Relaxed structures from a DFT study of Mg on Zn's site at the S core of the 30° Shockley partial in ZnS (F-43m)

They can include metastable forms and reference structures, such as a clean host or a free molecule. Learned potentials proposed many of the starting structures, and made any amorphous part.

The defect in the dipole's cell (MgS288Zn287, charge +2), relaxed in r2SCAN:
576
Lattice="20.4859 -18.6917 0.9476 19.2474 18.6917 -1.1336 0 0 15.2456" pbc="T T T"
Zn 12.671 9.684 -0.456
Zn 25.9 9.758 -0.533
S 12.691 12.038 -0.458
S 25.895 12.071 -0.498
S 14.92 5.808 -0.393
S 21.556 5.832 -0.361
Zn 17.121 6.588 -0.358
Zn 23.735 6.635 -0.423
S 17.102 8.924 -0.396
S 23.713 8.955 -0.445
Zn 19.303 9.709 -0.394
S 19.311 12.043 -0.378
Zn 14.909 12.801 -0.387
Zn 21.511 12.838 -0.41
Zn 21.621 3.507 -0.273
S 21.546 15.168 -0.347
Zn 17.176 15.936 -0.302
S 24.025 -0.402 -0.064
Zn 19.613 0.388 -0.082
Zn 26.155 0.441 -0.099
Zn 13.002 0.333 -0.025
S 22.009 -3.503 0.103
Zn 17.57 -2.727 0.099
Zn 24.204 -2.74 0.121
S 15.386 -3.508 0.175
S 28.751 -3.446 0.222
Zn 28.738 -5.831 0.312
Zn 11.015 -2.722 0.333
S 13.258 -6.627 0.361
Zn 8.843 -5.835 0.538
Zn 30.99 -2.777 0.541
S 8.832 -3.532 0.598
S 35.44 -3.545 0.627
Zn 4.502 -2.722 0.727
S 4.585 -0.392 0.844
S 31.179 -0.399 0.807
S 37.774 -0.415 0.763
Zn 35.605 0.382 0.804
Zn 2.421 0.405 0.906
S 35.746 2.711 0.983
Zn 4.806 3.518 1.081
Zn 31.47 3.61 1.112
S 31.446 5.907 1.181
Zn 7.121 6.604 1.241
Zn 29.256 0.632 1.317
S 29.255 2.878 1.348
S 9.473 2.63 1.373
S 11.589 5.8 1.424
Zn 27.02 6.689 1.353
S 27.012 8.995 1.364
Zn 24.802 12.856 1.416
Zn 11.654 3.45 1.495
S 24.853 5.858 1.48
Zn 13.795 6.577 1.501
Zn 20.439 6.611 1.543
S 13.786 8.922 1.458
S 20.414 8.939 1.511
Zn 15.995 9.695 1.507
Zn 22.606 9.734 1.466
S 16.011 12.036 1.518
S 22.608 12.06 1.488
Zn 18.22 12.82 1.532
Zn 9.747 0.284 1.595
S 16.13 2.715 1.62
S 22.734 2.717 1.643
Zn 18.32 3.495 1.641
Zn 24.886 3.543 1.559
S 18.247 5.825 1.555
S 18.266 15.158 1.596
Zn 20.476 15.96 1.572
S 20.719 -0.4 1.843
S 27.328 -0.383 1.832
Zn 16.326 0.391 1.829
Zn 22.89 0.393 1.821
S 14.164 -0.4 1.893
S 23.071 -15.951 2.026
S 18.679 -3.503 2.015
S 25.361 -3.489 2.043
Zn 20.871 -2.731 1.993
Zn 18.706 -15.177 2.059
S 18.766 -12.846 2.128
S 25.378 -12.832 2.114
Zn 20.973 -12.057 2.101
S 20.992 -9.721 2.121
Zn 23.197 -8.947 2.128
S 23.191 -6.604 2.094
Zn 18.747 -5.835 2.096
Zn 25.394 -5.843 2.131
Zn 27.569 -2.752 2.091
Zn 14.266 -2.721 2.073
Zn 14.408 -12.022 2.215
S 27.625 -9.734 2.194
Zn 16.585 -8.933 2.169
S 16.55 -6.606 2.156
S 29.851 -6.612 2.234
S 12.107 -3.542 2.231
S 14.383 -9.704 2.259
Zn 29.839 -8.98 2.286
Zn 12.144 -5.85 2.269
Zn 9.965 -8.932 2.383
S 9.949 -6.621 2.426
Zn 32.075 -5.883 2.391
S 32.111 -3.521 2.449
Zn 34.351 -2.771 2.535
Zn 7.766 -2.713 2.523
S 5.574 -3.514 2.62
S 7.824 -0.4 2.741
S 34.482 -0.423 2.697
Zn 5.694 0.443 2.724
Zn 32.353 0.43 2.735
Zn 38.891 0.389 2.673
S 1.337 -0.393 2.817
Zn 34.696 3.526 2.896
S 32.482 2.74 3
S 5.952 2.765 2.983
Zn 8.213 3.493 3.124
Zn 30.349 6.689 3.1
S 8.226 5.837 3.168
S 28.144 5.933 3.248
Zn 28.119 3.645 3.265
Zn 10.454 6.567 3.31
S 10.46 8.927 3.262
Zn 25.899 9.76 3.279
S 25.894 12.077 3.315
S 12.81 2.706 3.446
S 14.924 5.821 3.422
Zn 23.733 6.636 3.389
S 17.106 8.93 3.417
S 23.713 8.957 3.368
Zn 12.673 9.688 3.357
Zn 19.307 9.715 3.418
S 12.693 12.041 3.355
S 19.318 12.049 3.434
Zn 14.911 12.802 3.424
Zn 21.518 12.845 3.401
S 26.009 2.748 3.468
Zn 15.004 3.489 3.511
Zn 21.615 3.506 3.54
S 21.553 5.831 3.452
Zn 17.127 6.595 3.455
S 21.563 15.178 3.468
Zn 17.178 15.937 3.506
S 19.437 2.711 3.564
S 10.919 -0.435 3.742
S 24.026 -0.403 3.737
Zn 19.596 0.385 3.735
Zn 26.155 0.442 3.707
S 17.413 -0.398 3.763
Zn 13.038 0.396 3.775
Zn 21.991 -15.17 3.936
S 22.01 -3.505 3.904
Zn 17.558 -2.726 3.912
Zn 24.204 -2.741 3.928
S 19.781 -15.967 3.958
S 22.066 -12.833 4.003
Zn 17.684 -12.056 4.038
Zn 24.28 -12.057 4.018
S 24.306 -9.713 4.037
Zn 19.888 -8.947 4.026
S 19.867 -6.613 3.996
S 26.527 -6.591 4.048
Zn 22.066 -5.843 3.991
S 15.367 -3.499 3.994
S 28.752 -3.445 4.033
S 15.479 -12.843 4.102
S 17.687 -9.727 4.063
Zn 26.518 -8.948 4.088
Zn 15.438 -5.827 4.061
Zn 28.739 -5.829 4.122
Zn 10.988 -2.708 4.115
Zn 13.277 -8.916 4.171
S 13.24 -6.592 4.188
S 11.079 -9.694 4.278
Zn 8.845 -5.852 4.344
S 8.835 -3.537 4.415
S 35.442 -3.544 4.437
Zn 30.991 -2.776 4.352
Zn 4.516 -2.704 4.538
S 31.178 -0.398 4.617
S 37.774 -0.413 4.566
Zn 35.606 0.384 4.611
S 4.641 -0.367 4.665
Zn 2.453 0.406 4.726
Zn 8.979 0.399 4.677
S 35.745 2.714 4.792
Zn 4.833 3.521 4.888
Zn 31.468 3.606 4.921
S 31.446 5.902 4.988
Zn 29.253 0.63 5.126
S 9.306 2.703 5.053
Zn 7.109 6.623 5.057
S 29.254 2.875 5.158
S 11.562 5.761 5.241
Zn 27.022 6.691 5.164
S 27.015 8.999 5.174
Zn 24.803 12.861 5.23
Zn 11.557 3.397 5.265
S 24.855 5.86 5.29
Zn 13.772 6.554 5.313
S 13.777 8.904 5.271
S 20.411 8.937 5.323
Zn 15.986 9.685 5.319
Zn 22.604 9.735 5.278
S 16.007 12.028 5.33
S 22.609 12.063 5.302
Zn 18.215 12.816 5.342
S 16.116 2.698 5.443
Zn 24.89 3.544 5.369
S 18.24 5.816 5.369
Zn 20.433 6.607 5.356
S 18.261 15.154 5.405
Zn 20.469 15.958 5.378
S 22.739 2.717 5.451
Zn 18.312 3.484 5.46
S 20.738 -0.405 5.638
S 27.324 -0.384 5.641
Zn 22.903 0.394 5.626
Zn 16.283 0.373 5.655
S 23.096 -15.949 5.832
S 18.693 -3.513 5.81
Zn 20.881 -2.736 5.796
S 14.078 -0.404 5.756
Zn 18.706 -15.175 5.868
S 18.765 -12.844 5.937
S 25.378 -12.83 5.929
Zn 20.972 -12.055 5.91
S 20.99 -9.719 5.932
Zn 23.196 -8.946 5.938
S 16.562 -6.622 5.948
S 23.189 -6.603 5.904
Zn 18.756 -5.844 5.899
Zn 25.393 -5.843 5.943
S 25.359 -3.489 5.853
Zn 27.568 -2.753 5.901
Zn 14.262 -2.731 5.9
Zn 14.41 -12.039 6.015
S 14.392 -9.724 6.046
S 27.622 -9.72 6.007
Zn 16.592 -8.947 5.971
S 29.851 -6.607 6.047
Zn 29.838 -8.972 6.099
Zn 12.127 -5.796 6.095
S 12.05 -3.444 6.097
Zn 9.972 -8.93 6.196
S 9.95 -6.613 6.242
Zn 32.075 -5.88 6.202
S 32.111 -3.519 6.26
Zn 34.351 -2.77 6.344
Zn 7.793 -2.748 6.349
S 5.587 -3.501 6.438
S 34.482 -0.422 6.504
Zn 32.352 0.429 6.545
Zn 38.882 0.393 6.476
S 1.326 -0.395 6.61
S 7.951 -0.409 6.575
Zn 5.746 0.41 6.582
Zn 34.694 3.525 6.706
S 5.934 2.741 6.806
S 32.48 2.739 6.81
Zn 8.157 3.515 6.905
Zn 30.348 6.675 6.909
S 8.212 5.848 6.979
Zn 28.118 3.639 7.076
S 28.141 5.927 7.058
Zn 10.443 6.565 7.122
S 10.456 8.923 7.073
Zn 25.895 9.751 7.089
S 25.886 12.068 7.128
S 14.896 5.782 7.234
Zn 23.733 6.633 7.199
S 17.093 8.911 7.228
S 23.709 8.954 7.178
Zn 12.669 9.684 7.168
Zn 19.295 9.703 7.229
S 12.69 12.037 7.165
S 19.308 12.039 7.245
Zn 14.908 12.799 7.234
Zn 21.508 12.836 7.214
S 12.725 2.622 7.251
S 26.008 2.745 7.279
Zn 14.951 3.447 7.317
Zn 21.624 3.507 7.349
S 21.554 5.831 7.262
Zn 17.105 6.573 7.265
S 21.545 15.169 7.276
Zn 17.173 15.936 7.315
S 19.449 2.709 7.372
S 17.463 -0.413 7.536
S 24.025 -0.404 7.55
Zn 19.634 0.385 7.527
Zn 26.155 0.44 7.519
Zn 21.998 -15.168 7.739
S 22.01 -3.504 7.715
Zn 17.589 -2.741 7.71
Zn 24.205 -2.742 7.74
Zn 13.133 0.387 7.74
S 19.784 -15.965 7.766
S 22.064 -12.832 7.813
Zn 17.683 -12.056 7.848
Zn 24.276 -12.055 7.832
S 24.304 -9.711 7.85
Zn 19.886 -8.947 7.837
S 19.866 -6.613 7.809
Zn 22.065 -5.844 7.803
S 15.408 -3.54 7.77
S 28.75 -3.444 7.845
S 15.477 -12.844 7.912
S 17.684 -9.727 7.875
Zn 26.516 -8.947 7.906
S 13.266 -6.651 7.946
S 26.525 -6.59 7.862
Zn 15.458 -5.867 7.859
Zn 28.737 -5.829 7.936
Zn 13.288 -8.968 7.956
S 11.078 -9.709 8.086
Zn 11.022 -2.901 8.117
Zn 8.839 -5.885 8.168
S 35.438 -3.546 8.247
Zn 30.99 -2.776 8.164
S 8.824 -3.562 8.255
Zn 4.494 -2.716 8.355
S 31.179 -0.399 8.429
S 37.769 -0.414 8.37
Zn 35.602 0.384 8.42
S 4.594 -0.38 8.454
Zn 2.415 0.409 8.522
Zn 8.869 0.441 8.532
S 35.743 2.714 8.601
Zn 4.818 3.52 8.713
Zn 31.468 3.602 8.734
S 9.289 2.712 8.809
S 31.445 5.899 8.801
S 10.989 -0.576 8.869
Zn 29.254 0.628 8.939
Zn 7.106 6.613 8.886
S 29.253 2.873 8.97
S 11.554 5.755 9.048
Zn 27.019 6.68 8.976
S 27.006 8.985 8.985
Zn 24.79 12.841 9.047
Zn 11.556 3.399 9.104
S 24.851 5.855 9.101
Zn 13.766 6.548 9.128
S 13.772 8.897 9.081
S 20.406 8.934 9.134
Zn 15.981 9.68 9.13
Zn 22.599 9.726 9.09
S 16.002 12.023 9.14
S 22.597 12.052 9.113
S 16.134 2.699 9.235
Zn 24.89 3.54 9.181
S 18.24 5.82 9.177
Zn 20.434 6.606 9.165
Zn 18.209 12.812 9.154
S 18.252 15.151 9.215
Zn 20.458 15.957 9.191
S 22.739 2.715 9.264
Zn 18.326 3.494 9.261
Zn 22.904 0.393 9.44
S 14.313 -0.47 9.526
S 20.736 -0.402 9.456
S 27.324 -0.385 9.454
Zn 16.448 0.393 9.454
S 23.082 -15.949 9.644
S 18.696 -3.512 9.627
Zn 20.885 -2.734 9.61
Zn 18.703 -15.174 9.675
S 18.762 -12.842 9.748
S 25.373 -12.833 9.741
Zn 20.969 -12.054 9.721
S 20.987 -9.718 9.744
S 23.187 -6.603 9.717
Zn 18.756 -5.844 9.713
S 25.358 -3.49 9.666
Zn 14.358 -2.805 9.702
Zn 27.567 -2.753 9.714
Zn 14.41 -12.042 9.829
S 27.62 -9.728 9.823
Zn 16.589 -8.951 9.787
Zn 23.194 -8.946 9.752
S 16.561 -6.625 9.768
Zn 25.392 -5.844 9.758
S 14.388 -9.728 9.863
Zn 29.836 -8.979 9.914
S 29.849 -6.612 9.859
Zn 12.182 -6.01 9.898
S 12.224 -3.707 9.884
Zn 9.963 -8.963 10.01
Zn 32.073 -5.884 10.014
S 9.953 -6.651 10.054
S 32.11 -3.522 10.072
S 5.549 -3.528 10.249
Zn 7.735 -2.756 10.178
Zn 34.35 -2.772 10.156
S 7.74 -0.422 10.327
S 34.483 -0.423 10.317
Zn 38.868 0.392 10.285
S 1.309 -0.396 10.416
Zn 5.599 0.425 10.409
Zn 32.353 0.428 10.358
Zn 34.695 3.525 10.519
S 5.916 2.742 10.624
S 32.48 2.738 10.623
Zn 8.169 3.475 10.72
Zn 30.348 6.67 10.725
S 8.214 5.816 10.797
Zn 28.119 3.636 10.889
S 28.141 5.924 10.871
Zn 10.442 6.549 10.941
S 10.454 8.91 10.884
Zn 25.899 9.755 10.903
S 25.897 12.071 10.937
S 11.067 -0.598 10.992
S 12.796 2.649 11.023
S 14.91 5.8 11.042
Zn 23.735 6.635 11.011
S 17.095 8.918 11.039
S 23.712 8.955 10.989
Zn 12.666 9.678 10.98
Zn 19.296 9.704 11.041
S 12.688 12.032 10.976
Zn 14.906 12.797 11.046
Zn 21.502 12.831 11.028
S 26.008 2.744 11.092
Zn 14.995 3.469 11.122
S 21.555 5.833 11.073
Zn 17.115 6.583 11.078
S 19.303 12.037 11.057
S 21.528 15.161 11.088
Zn 17.171 15.935 11.129
S 19.449 2.713 11.182
Zn 21.625 3.509 11.161
Zn 26.155 0.439 11.332
S 17.481 -0.407 11.389
S 24.025 -0.403 11.364
Zn 13.189 0.37 11.367
Zn 19.649 0.391 11.361
Zn 21.979 -15.165 11.548
S 22.009 -3.503 11.531
Zn 17.606 -2.736 11.537
S 19.771 -15.965 11.575
S 22.061 -12.83 11.624
Zn 24.276 -12.058 11.65
S 19.864 -6.612 11.624
Zn 22.063 -5.842 11.616
S 15.432 -3.54 11.623
Zn 24.204 -2.741 11.553
S 15.476 -12.845 11.728
Zn 17.681 -12.056 11.663
S 17.682 -9.727 11.691
S 24.303 -9.713 11.662
Zn 26.516 -8.955 11.724
Zn 19.884 -8.947 11.651
S 26.525 -6.596 11.675
Zn 15.464 -5.867 11.687
Zn 28.736 -5.831 11.747
S 28.749 -3.446 11.657
Zn 11.063 -2.913 11.72
Zn 13.296 -8.99 11.796
S 13.284 -6.68 11.813
S 11.08 -9.715 11.903
Zn 8.85 -5.862 11.975
S 8.857 -3.541 12.031
Zn 30.99 -2.777 11.975
S 35.436 -3.549 12.059
Zn 4.477 -2.728 12.174
S 31.18 -0.4 12.242
S 37.77 -0.414 12.187
Zn 8.828 0.356 12.231
Zn 35.602 0.384 12.234
S 4.526 -0.401 12.28
Zn 2.374 0.411 12.345
S 35.741 2.714 12.416
S 9.389 2.599 12.538
Zn 4.793 3.515 12.529
Zn 31.469 3.602 12.547
S 31.446 5.898 12.616
Zn 7.12 6.586 12.716
Zn 29.254 0.627 12.753
S 29.254 2.872 12.783
Zn 27.022 6.687 12.787
S 27.013 8.993 12.797
Zn 11.624 3.366 12.904
S 11.564 5.738 12.855
S 24.854 5.858 12.913
Zn 13.769 6.547 12.939
S 13.774 8.898 12.892
S 20.41 8.935 12.944
Zn 15.982 9.681 12.943
Zn 22.603 9.729 12.901
S 22.603 12.054 12.922
Zn 24.797 12.852 12.855
S 16.13 2.705 13.05
Zn 24.891 3.544 12.993
S 18.244 5.82 12.988
Zn 20.437 6.607 12.977
S 16.002 12.025 12.952
Zn 18.209 12.813 12.967
S 18.251 15.151 13.029
Zn 20.458 15.954 13.008
S 22.74 2.718 13.076
Zn 18.322 3.49 13.075
S 14.162 -0.418 13.308
S 20.744 -0.401 13.281
S 27.324 -0.385 13.267
Zn 16.335 0.383 13.26
Zn 22.909 0.396 13.258
S 23.057 -15.949 13.449
Zn 20.887 -2.733 13.43
Zn 18.702 -15.174 13.491
Zn 20.969 -12.055 13.535
S 23.186 -6.602 13.529
Zn 18.757 -5.841 13.532
S 18.7 -3.509 13.456
S 25.357 -3.489 13.478
Zn 27.566 -2.753 13.526
Zn 14.291 -2.748 13.5
S 18.761 -12.842 13.562
S 25.374 -12.836 13.554
S 20.986 -9.718 13.557
S 27.624 -9.747 13.635
Zn 16.591 -8.947 13.607
Zn 23.192 -8.946 13.563
S 16.565 -6.622 13.597
Zn 25.391 -5.843 13.568
Zn 14.412 -12.047 13.65
S 14.395 -9.735 13.697
Zn 29.835 -8.983 13.724
S 29.849 -6.615 13.669
Zn 12.156 -5.877 13.701
S 12.13 -3.562 13.653
Zn 9.968 -8.937 13.82
Zn 32.073 -5.885 13.825
S 9.954 -6.625 13.865
S 32.111 -3.523 13.883
Zn 34.351 -2.772 13.969
Zn 7.758 -2.68 13.96
S 5.569 -3.524 14.05
S 7.836 -0.412 14.112
S 34.485 -0.424 14.131
Zn 38.866 0.391 14.106
S 1.304 -0.399 14.25
Zn 5.7 0.35 14.169
Zn 32.355 0.429 14.171
Zn 34.696 3.526 14.335
S 5.855 2.691 14.421
S 32.482 2.739 14.437
Zn 30.349 6.682 14.535
Mg 8.232 3.281 14.587
S 8.239 5.781 14.615
Zn 28.119 3.642 14.701
S 28.142 5.929 14.682
Zn 10.447 6.556 14.742
S 10.46 8.917 14.692
S 12.79 2.671 14.862
S 26.008 2.747 14.905
Zn 14.98 3.47 14.936
S 19.445 2.714 14.995
S 10.92 -0.512 15.083
S 17.437 -0.398 15.183
S 19.773 -15.966 15.39
Zn 21.985 -15.169 15.368
S 22.062 -12.832 15.436
S 19.865 -6.611 15.441
Zn 22.064 -5.842 15.43
S 15.478 -12.843 15.549
Zn 17.683 -12.054 15.478
Zn 24.275 -12.056 15.457
S 17.684 -9.725 15.509
S 24.305 -9.712 15.471
Zn 26.518 -8.953 15.526
Zn 19.886 -8.946 15.466
S 26.527 -6.595 15.482
Zn 15.445 -5.835 15.495
Zn 13.285 -8.943 15.601
S 11.079 -9.702 15.713
